{"compound": "Ca2Mg5As3N2", "space_group": "I4/mmm", "method": "r²SCAN", "unscreened Drude plasma energy [eV]": 2.22, "smallest eigenvalue of the unscreened plasma frequency tensor [eV]": 1.59, "first (lowest) plasmon energy [eV]": 14.83, "αs (opaque sample) [%]": 73, "VLT (10 nm film) [%]": 85, "width of the photon-energy range with hyperbolic dispersion [eV]": 0.00}
{"compound": "La3Ag2Ga", "space_group": "P-3m1", "method": "r²SCAN", "mean Bader effective charge QB of La [e]": 1.28, "mean Bader effective charge QB of Ag [e]": -1.20, "mean Bader effective charge QB of Ga [e]": -1.44}
{"compound": "Pd6Sn2Se", "space_group": "P-62m", "method": "r²SCAN", "bulk modulus [GPa]": 140}
{"compound": "SiS", "space_group": "Cmc21", "method": "r²SCAN+rVV10 shifted to the HSE06 gap", "refractive index n (λ → ∞)": 2.64, "high-frequency dielectric constant ε∞": 6.96, "index of refraction at 589 nm": 2.41, "double refraction at long wavelengths": 0.478, "birefringence value (Δn) at λ = 589 nm": 0.641, "threshold energy for direct absorption of 1 per micrometer [eV]": 0.98}